Calculated properties

atomic N adsorbed on bare α-quartz SiO2(0001), closed by siloxane bridges, coverage 0.70 per nm², reacted: NO (with O from the surface, on Si) by RPBE-D3//r2SCAN+rVV10 (remark: not checked against measurements; other products may be lower) => E$_{ads}$ for reactive adsorption from the gas phase (negative if exothermic) -0.72 eV
XeF2 adsorbed on Si0.5Ge0.5(100)-(2×1), with one Cl on each dimer atom, coverage 0.82 per nm², reacted: split into Xe (unbound), F (on Ge and Si) and F (on Si), 2 Xe-F bonds opened by HSE06-D3//r2SCAN+rVV10 (remark: not checked against measurements; one random arrangement of the alloy; other products may be lower) => E$_{ads}$ for reactive adsorption from the gas phase (negative if exothermic) -5.06 eV
Pt(MeCp)Me3 adsorbed on bare Ge(100), with buckled dimers (p(2×2)), coverage 0.78 per nm², reacted: split into PtC8H13 (on Ge) and CH3 (on Ge), 1 Pt-C bond opened by HSE06-D3//r2SCAN+rVV10 (remark: the same calculation in r2SCAN+rVV10 missed its lab check; other products may be lower) => E$_{ads}$ for reactive adsorption from the gas phase (negative if exothermic) -3.02 eV
H$_{2}$S on wurtzite-type ZnO(10$\bar{1}$0) bearing 3.0 singly coordinated OH, 3.0 bridging OH and 3.0 molecular H$_{2}$O per nm², coverage 0.75 per nm², reacted: split into SH (on Zn) and H (on O), 1 S-H bond opened by r2SCAN+rVV10 (remark: not checked against measurements; other products may be lower) => E$_{ads}$ for reactive adsorption from the gas phase (negative if exothermic) -0.69 eV